DFT results

When rhombohedral KHBr2 (R-3m) is calculated with PBEsol, the m_h* (harmonic average over directions) is 1.504 m₀, the G_Hill is 1.55 GPa, the E_Hill is 4.42 GPa, the elastic tensor component C11 is 11.11 GPa and the elastic tensor component C12 is 8.07 GPa.
We ran EAM (force field) on ZrAu2Al (P63/mmc) and found that its V/N is 20.2 A^3/atom.
We ran vdW-DF-cx on spinel In2CdO4 (+1% uniaxial strain along [001]) and found that its lowest zone-centre optic mode frequency (negative when imaginary) is 72.82 1/cm.
When orthorhombic Al5P2As2Sb (Imm2) is calculated with r²SCAN, the V/N is 23.1 A^3/atom.
When monoclinic ordered Zr0.5Ti1.5C (Pm) is calculated with LDA, the density of states within about 0.2 eV of the Fermi energy is 0.552 states/eV per atom.
When rhombohedral SrI2 (strontium iodide) (R-3m) is calculated with LDA, the calculated minimum direct band gap is 3.733 eV.
We ran PBEsol on cubic MgRhSb (magnesium rhodium antimonide) (F-43m) and found that its formation energy per atom is -0.50 eV/atom.
We ran rSCAN on cubic MgBa2TeO6 (Fm-3m) (remark: doubtful) and found that its m_h* (harmonic average over directions) is 1.267 m₀.